First-principles data

* V₅Mn₃ intermetallic (No. 123): PET-OMat-S (machine-learned potential) compression modulus 215 GPa
* Gd₂Au₂In intermetallic (No. 127): DFT (PBEsol) compression modulus 86 GPa
* TaNb₂W₄Mo intermetallic (No. 166): r2SCAN meta-GGA compression modulus 260 GPa
* CaZrTeO6 (P312): r2SCAN meta-GGA compression modulus 104 GPa
* Lu₃CuSiSe₇ (No. 173): PET-MAD-S 1.6+D3(BJ) (machine-learned potential) compression modulus 59 GPa
* lithium zinc silicate (No. 12): rigid-ion Morse (force field) compression modulus 154 GPa
* AuAlSiSe4 (I-4): DFT (PBEsol) compression modulus 43 GPa
* Cr₂FeGa intermetallic (No. 216): DFT (PBEsol) (remark: doubtful) compression modulus 207 GPa